crystal, space group, functional, result
NaSc₂VSe₄, "P2/m, No. 10", r2SCAN+rVV10, mass density 4.84 g/cm³; energy above the lowest-energy combination of other phases 92 meV/atom; cohesion energy 4.75 eV/atom; density of states at the Fermi energy 0.26 per eV per atom
HoOsGa₃, "Pm-3m, No. 221", r2SCAN, mass density 10.89 g/cm³; energy above the lowest-energy combination of other phases -3 meV/atom; density of states at the Fermi energy 0.38 per eV per atom
InSb2Se4Br, C2/m, r2SCAN+rVV10, mass density 5.65 g/cm³; energy above the lowest-energy combination of other phases -8 meV/atom; cohesion energy 3.07 eV/atom
Mn₂RhGeO₆, "R3, No. 146", r2SCAN+U, mass density 5.99 g/cm³; energy above the lowest-energy combination of other phases 44 meV/atom; density of states at the Fermi energy 0.28 per eV per atom